First-principles data

Within HSE06@PBE, GeSi₅C₆ (space group Cm) is found to have a calculated electronic band gap of 2.27 eV.
Ni₂AsBr (space group P4̄m2) (uniaxial strain ε = +3.6% along [100]) was studied in AM05+U, where its mean atomic volume equals 18.0 Å3/atom.